{"compound": "Y2CrN", "space_group": "R-3m", "system": "under biaxial strain of +3% in the (0001) plane", "method": "r²SCAN", "net magnetic moment [μB per atom]": 0.77}
{"compound": "1T-VSe2", "system": "under biaxial strain of +1.6% in the (0001) plane", "method": "SCAN", "net magnetic moment [μB per atom]": 0.35}